When tetragonal TiAg (P4/mmm) is calculated with rev-vdW-DF2, the bulk modulus B0 is 120 GPa.
When Rh4Zn3Bi (I4/mmm) is calculated with r²SCAN+SOC, the volume per atom is 14.6 Å3/atom.
When monoclinic SeOCl2 (P21/m) (at 1.5 GPa) is calculated with HSEsol, the theoretical bandgap energy is 3.63 eV.
We ran vdW-DF-cx on hexagonal Ti4C2PSe (P-6m2) and found that its density of states within about 0.2 eV of the Fermi energy is 0.420 states/eV per atom.
We ran LDA on TiTaGaC (P-3m1) (remark: doubtful: it includes the strain energy of another functional's geometry) and found that its E_form is -0.74 eV/atom.
We ran PBEsol+DMFT on TiMnRh2 (P4/mmm) (remark: not the ground state) and found that its maximum long-time d-shell magnetic moment in the paramagnetic phase is 3.710 μ_B and its maximum equal-time d-shell moment is 3.850 μ_B.
When CoPt2 (I4/mmm) (+1% biaxial strain in the (001) plane) is calculated with MACE-MPA-0 (machine-learned potential), the strain energy is 2.837 meV/atom and the average in-plane stress (σxx + σyy)/2 (tensile > 0) is 3.084 GPa.
We ran r2SCAN on trigonal NiAgPd2Au2 (P3m1) (on the lattice of NiAgPd2In2) and found that its total magnetic moment per atom is 0.16 μ_B/atom.
We ran LDA on triclinic C8H9N3O2Se2 (P-1) and found that its VRH shear modulus G is 7.77 GPa, its VRH-averaged elastic modulus E is 20.40 GPa and its isotropic Poisson ratio (VRH) is 0.312.
We ran rev-vdW-DF2 on ScSb3Se6 (R-3m) (+0.5% biaxial strain in the (0001) plane) (remark: doubtful: the gap is so narrow that the bands may be crossed or inverted) and found that its theoretical bandgap energy is 0.08 eV.
When tetragonal MnPt3Ni4 (P4/mmm) is calculated with r2SCAN (remark: not the ground state; doubtful), the C44 is 126.7 GPa, the M_orb for the most magnetic atomic species is 0.010 μ_B, the isotropic Poisson ratio (VRH) is 0.317, the polycrystalline longitudinal sound velocity is 4.808 km s⁻¹, the S-wave velocity of the polycrystalline material is 2.491 km s⁻¹ and the Debye temperature from elastic constants is 353.7 K.
We ran GAM on tetragonal MgPbP2 (I-42d) (+2.4% uniaxial strain along [001]) and found that its CBM effective mass is 0.09 mₑ.